Calculated properties

One impact of a neutral 50 eV Ne atom on fluorinated (-111) surface of monoclinic HfO2 with 18.3 fluorine atoms per square nanometer (normal incidence, impact parameters 1.14 Å to F (1.0 Å above the surface) and 1.30 Å to Hf (0.5 Å below), slab at 0 K, depth measured from the topmost host atom, positive inward) was studied in r2SCAN molecular dynamics (remark: one trajectory, not a mean), where its kinetic energy of the projectile (at 20.3 fs) equals 29.42 eV, its kinetic energy of the projectile (at 24.2 fs) equals 27.00 eV, its kinetic energy of the projectile (at 27.7 fs) equals 15.08 eV, its kinetic energy of the projectile (at 57.9 fs) equals 0.60 eV, its kinetic energy of the projectile (at 155.1 fs) equals 2.69 eV and its kinetic energy of the projectile (at 286.7 fs) equals 0.34 eV. Within r2SCAN+rVV10 on rescaled rev-vdW-DF2 geometries, a subsurface B interstitial in NiSi(010) (Ni/Si termination) (lattice parameters ordered b < a < c, 1.7 atoms nm⁻² B, minimum-energy site 2.15–4.3 Å into the slab) (remark: the same calculation in rev-vdW-DF2 missed its lab check on pure metals) is found to have an absorption energy (B taken from gaseous BH3 minus 3/2 H2, negative if exothermic) of 0.79 eV and an energy relative to B on the surface of 1.26 eV. The etch step (*O)SiF3 + H2O(g) → *OH + SiF3(OH)(g) (H2O breaking the last Si-O back bond; once the site has reacted with 1 HF) on α-quartz SiO2(0001) with 9.7 F per nm² (1.44 nm² cell) was studied in HSE06-D3(BJ)//r2SCAN+rVV10 (remark: one edge is a state of the slab's back), where its computed gap of the thin slab with its surface states (before the step) equals 7.74 eV, its highest occupied level of the slab (before the step, relative to vacuum) equals -10.19 eV, its lowest unoccupied level of the slab (before the step, relative to vacuum) equals -2.46 eV, its computed gap of the thin slab with its surface states (at the transition state) equals 7.63 eV, its computed gap of the thin slab with its surface states (after the step, with any gaseous product gone) equals 7.43 eV and its highest occupied level of the slab (after the step, with any gaseous product gone, relative to vacuum) equals -9.88 eV. Within r2SCAN molecular dynamics, one impact of a neutral 25 eV O atom on restructured a-Si3N4 with NH2 and NH (normal impact, in-plane distance from the aim point 1.12 Å for N (depth 4.2 Å) and 0.41 Å for Si (depth 5.2 Å), sample at 0 K, depths referenced to the topmost host atom, negative outward) (remark: one trajectory, not a mean; a learned potential made the glass) is found to have a kinetic energy of the slab (at 245.6 fs) of 6.25 eV. Within HSE06, V_O + N near the interface of a-ZrO2 on a-SiO2 (a-ZrO2 side of interface 1, d = 0.3 Å) (remark: one site in one model; this method missed its lab check) is found to have a transition level above valence band of amorphous ZrO2 (+1/-1) of 1.77 eV. The band of the C-C stretch of CH bonded to two C and Pt (the 2nd highest in wavenumber of 3 such; one mode per cell) at the reacting site after the step Pt(MeCp)Me3 → C9H15Pt* + H* (Pt(MeCp)Me3 dissociates at a C-H bond of the ring's methyl) on Ir(111) with no preadsorbed species (supercell cross-section 1.0 nm²) was studied in r2SCAN+rVV10 (remark: the product may have lower forms), where its mean length of the stretching bonds equals 1.424 Å, its Cartesian force constant between the bond's two atoms (along the bond) equals 28.4 eV/Å² and its share of the named motion in the band equals 43 %. Within BEEF-vdW on rev-vdW-DF2 geometries, an ordered monolayer of the silanetriol C11H24O3Si (O-H* + R-Si(OH)3 → O-Si(OH)2R* + H2O, R = undec-10-enyl) on hydroxylated α-Al2O3(0001), with 15.3 bridging OH per nm² (5.11 molecules per nm², 1 per cell) (remark: this kind of calculation missed its lab check; such changes were mostly too negative; the silanes aren't cross-linked) is found to have a change in work function on coating (the step in the vacuum level, with no band bending) of 1.44 eV. Within HSE06, Sr_Zr in HZO in #65 (remark: the host's gap may be too narrow) is found to have a transition level above valence band (+1/-2) of 0.69 eV and a transition level below conduction band (+1/-2) of 4.67 eV. ZrO2 (polar orthorhombic, No. 29) doped with Sc on 6.25% of cation sites and Cl on 3.12% of anion sites (zero stress, single Zr30Sc2O62Cl2 SQS, single domain, axis 1 ∥ long axis, axis 3 ∥ P (fluorite reference)) was studied in r2SCAN+rVV10 (remark: not checked against measurements), where its piezoelectric constant d33 equals -3.5 pm/V, its piezoelectric constant d31 equals -3.0 pm/V, its piezoelectric constant d32 equals -3.3 pm/V, its piezoelectric constant d15 equals -3.8 pm/V, its piezoelectric constant d24 equals 8.0 pm/V and its piezoelectric constant d33,f of a clamped film (along c) equals -5.35 pm/V. Within r2SCAN+rVV10, a surface Mo atom (bonded to 10 Mo, and to Cl of the adsorbate; level with the adsorbate-free surface's top heavy atom; one of 3 alike) beside intact adsorbed WOCl4 on bare (110)-oriented molybdenum surface (areal coverage of 0.89 per square nanometer) (remark: partly dissociated, with a bond stretched by over 18%; at best metastable, as a reacted form is lower) is found to have a shortest bond length Mo-Mo of 2.64 Å, a longest bond length Mo-Mo of 3.17 Å and a bond length Mo-Cl (to the adsorbate) of 2.56 Å. An O atom (bonded to 1 In and 3 Zn; 2.22 Å from the defect) at an O vacancy with one H 2.4 Å away (charge -1; as H on metal; the missing O was bonded to 1 In and 3 Zn; the metals nearest to the vacant site are In at 1.7 Å, Zn at 1.8 Å, Zn at 2.0 Å, Zn at 2.3 Å and In at 3.3 Å) in non-crystalline In-Zn oxide of metal composition In:Zn = 1:3 was studied in r2SCAN (remark: not checked against measurements; a learned potential made the glass; it may ionize in a larger cell; metals trap two of the electrons, and in HSE06 such forms are almost never as stable as charge +1; without the cell's charged background, about 0.2 eV higher per unit of positive charge; with the core hole its sign may differ), where its initial-state O 1s binding-energy shift (relative to its element's mean in the defect-free film) equals -0.07 eV and its initial-state O 1s binding-energy shift (relative to the same atom without the defect) equals 0.51 eV. the aqueous cleavage of the Si-N bond of Si(CH3)(NH2)2-NHSiH3 (a cluster model of SiCN) by HF with H3PO4 (3 further explicit waters, etchant at 1 mol/L, its parts already together, associative path) was studied in ωB97M-V/C-PCM//B3LYP-D4 (remark: this method missed its lab check; in ωB97M-V/SMD it lies below a neighboring minimum, so is no barrier from that side), where its Gibbs energy of the second transition state relative to the separated reactants (H transfer, 25 °C) equals -23.0 kJ/mol.